Computed values

Lu2O3 (space group R-3c) / PBEsol / frequency of the lowest Γ-point optical mode (negative values denote imaginary frequencies): 110.8 cm^-1 / orientationally averaged electronic relative permittivity εr,∞: 4.347 / long-wavelength refractive index n∞ averaged over polarisation directions: 2.085 / Δn (ne − no): -0.065 [expt.: Lu2O3 (Ia-3): electronic permittivity 4, refractive index 1.93 (ceramic, at 532 nm)]
SnSi4C5 (space group R3m), -2.4% uniaxial strain along [1-100], other dimensions held / PBEsol / theoretical lowest direct band-gap energy E_dir: 2.182 eV
Hf3CN2 (space group P6322), +0.8% biaxial strain in the (0001) plane / PET-MAD-S 1.6 (machine-learned potential) / cell volume per atom: 12.0 Å3/atom
hexagonal WSi2 / LDA / frequency of the lowest Γ-point optical mode (negative values denote imaginary frequencies): 157.4 cm^-1
Ta5HfC6 (space group P-3m1) / PBE / density of states N(E) averaged over approximately EF ± 0.4 eV: 0.296 states/eV per atom
SnGeBi4Se4Te4, 2D form / PET-OMat-S (machine-learned potential) / formation energy: -0.26 eV/atom
Zr2AlKO6 (space group P4/mmm) / MACE-MPA-0 (machine-learned potential) (remark: without LO-TO splitting) / highest optical phonon frequency at Γ: 773 cm^-1
AlGaN2 (space group P3m1), at 0.5 GPa / PBE / unit cell dimension a: 3.169 Å / c lattice constant: 5.138 Å / ρ: 4.636 g cm⁻³ / ⟨dNN⟩: 1.920 Å
CdI2-type SiS2 (space group P-3m1) / PBE+D3(BJ) / frequency of the lowest Γ-point optical mode (negative values denote imaginary frequencies): 234.9 cm^-1 / orientationally averaged electronic relative permittivity εr,∞: 7.123 / long-wavelength refractive index n∞ averaged over polarisation directions: 2.669
AlGa6P2As5 (space group R3m), [0001] axis strained uniaxially by -1% / SevenNet-0 (machine-learned potential) / strain energy: 0.651 meV per atom / longitudinal stress in uniaxial tension (+) or compression (−): -0.904 GPa
GaSb (space group P4/mmm), at the lattice parameters of AlSb / MACE-MPA-0 (machine-learned potential) / frequency of the lowest Γ-point optical mode (negative values denote imaginary frequencies): 58.87 cm^-1
CaSrF4 (space group R-3m), -1.5% isotropic strain within the (0001) plane / PET-OMAD-S (machine-learned potential) / frequency of the lowest Γ-point optical mode (negative values denote imaginary frequencies): 118.2 cm^-1